Calculated properties

SnVNb₂ (No. 40) by r²SCAN (remark: doubtful: it includes the strain energy of another functional's geometry) -> ΔE_mix vs. Pm-3n V₃Sn and Pm-3n Nb₃Sn 33.76 meV atom⁻¹
Sn₂V₅Nb (No. 115) by AM05 -> ΔE_mix vs. Pm-3n V₃Sn and Pm-3n Nb₃Sn 23.00 meV atom⁻¹